Computed values

According to r2SCAN+rVV10, a (110) slab of Ga₂Sr₃As₄ in C2/c (terminated by half a layer of Sr over As) has a tensile surface stress averaged over directions of 0.4 N/m.
At the r2SCAN+rVV10 level, a (110) slab of SnGa₄Sb₂Se in I4̄2m (terminated by half a layer of Ga₂Sb₂ over Ga₂SnSe) shows a tensile surface stress averaged over directions of 1.6 N/m.
According to r2SCAN+rVV10, a (100) slab of Pd₂Sr₃Sb₄ in C2/m (terminated by half a layer of Sr over Sb) has a tensile surface stress averaged over directions of 0.6 N/m.
At the r2SCAN level, a (101̄0) slab of Ga₂Au₂MgSr in P3̄m1 (terminated by half a layer of SrMg over AuGa) shows a tensile surface stress averaged over directions of 0.7 N/m.
At the r2SCAN level, the (0001) surface of Ca9Sn3O2 in P-3m1 (ending in Ca3Sn over O, Ca3Sn and O) shows a tensile surface stress averaged over directions of 0.6 N/m.
According to r2SCAN, a (001) slab of Al₂Ni₄La₃ in C2/m (terminated by La over Ni) has a tensile surface stress averaged over directions of 1.0 N/m.
According to r2SCAN, a (211) slab of Ta₃TiN₄ in Pm3̄m (terminated by half a layer of Ta₂N₂ over TiTaN₂) has a tensile surface stress averaged over directions of 0.9 N/m.
At the r2SCAN level, a (100) slab of InLa₂Ge₂ in P4/mbm (terminated by half a layer of In over Ge) shows a tensile surface stress averaged over directions of 0.4 N/m.
According to r2SCAN, the (100) surface of Fe2Pd3Au in P4/mmm (ending in half a plane of Fe2Au over 3 Pd) has a tensile surface stress averaged over directions of 1.8 N/m.
At the r2SCAN level, a (0001) slab of chromium nitride in P6̄m2 (terminated by half a layer of N over Cr) shows a tensile surface stress averaged over directions of 1.3 N/m.
At the r2SCAN+rVV10 level, a (100) slab of PbTl₂GeS₄ in P2₁/c (terminated by Tl over S) shows a tensile surface stress averaged over directions of 0.2 N/m.
At the r2SCAN level, the (110) surface of Cd2OS in I-42d (ending in Cd over OS) shows a tensile surface stress averaged over directions of -0.2 N/m.